Calculated properties

## HgCdSTe (P3m1), -0.75% uniaxial strain along [11-20]
PBEsol results
lattice constant a: 4.369 Å
lattice constant c: 7.184 Å
density: 6.648 g/cm³
mean distance to the nearest neighbour: 2.612 Å
shortest distance from S to its first shell of neighbours: 2.542 Å
longest distance from S to its first shell of neighbours: 2.606 Å